1. gaseous RhMe, name: methylrhodium: binary-encounter-Bethe (BEB) theory on G0W0 levels//ωB97X-D3(BJ) (remark: not checked against measurements; a ground state's spin is unsure) total electron-impact ionization cross section at 50 eV 10.9 Å², total electron-impact ionization cross section at 70 eV 11.3 Å², total electron-impact ionization cross section at 100 eV 10.8 Å², total electron-impact ionization cross section at 200 eV 8.63 Å², total electron-impact ionization cross section at 500 eV 5.12 Å², total electron-impact ionization cross section at 1000 eV 3.12 Å²